Calculated properties

1. SnRhLu (P-62m): r²SCAN states at the Fermi level 0.53 per eV per atom
2. Y3S2 (R-3m): r²SCAN unscreened plasma energy of free electrons 2.95 eV, lowest plasmon 12.94 eV, plasmonic quality −ε1/ε2 at 633 nm 0.43, sunlight absorbed by an opaque piece 46 %, daylight through a 10 nm film 48 %, width of hyperbolic range 0.00 eV
3. InPt₃ (I4/mmm): r²SCAN electrons per atom (filled shells, Pt 5d) 9.0, band centre from the Fermi level (filled shells, Pt 5d) -3.19 eV, electrons per atom (filled shells, In 5s) 1.1, band centre from the Fermi level (filled shells, In 5s) -6.84 eV, electrons per atom (filled shells, In 5p) 2.1, band centre from the Fermi level (filled shells, In 5p) -4.80 eV
4. Sn₄SbTe₃ (I4/mmm): r2SCAN+rVV10 mean Bader basin volume (Sn) 25.6 Å³, mean Bader basin volume (Sb) 34.0 Å³, mean Bader basin volume (Te) 36.2 Å³
5. NbCs₂Cl₅F (I4mm): r2SCAN+rVV10 electrons per atom (filled shells, Cs 5p) 6.0, band centre from the valence band top (filled shells, Cs 5p) -8.13 eV, electrons per atom (filled shells, Nb 4d) 3.0, band centre from the valence band top (filled shells, Nb 4d) -4.13 eV, electrons per atom (filled shells, Cl 3p) 5.5, band centre from the valence band top (filled shells, Cl 3p) -3.61 eV
6. Ag₂Y₂SeS₃ (Cm): r²SCAN shear modulus 31.3 GPa, Young's modulus 81.5 GPa, Poisson ratio 0.30, density 5.23 g/cm³, hydrostatic bulk modulus 67.7 GPa, universal anisotropy index 0.23
7. SnNi₅Mn₂ (Pbam): r²SCAN mean Bader charge (Mn) 0.66 e, mean Bader charge (Ni) -0.31 e, mean Bader charge (Sn) 0.23 e
8. Tl₆SBr₄ (P4/mnc): r2SCAN+rVV10 electrons per atom (filled shells, Tl 6s) 1.8, band centre from the valence band top (filled shells, Tl 6s) -4.37 eV, electrons per atom (filled shells, Tl 6p) 0.9, electrons per atom (filled shells, S 3p) 4.6, band centre from the valence band top (filled shells, S 3p) -1.81 eV, electrons per atom (filled shells, Br 4p) 5.3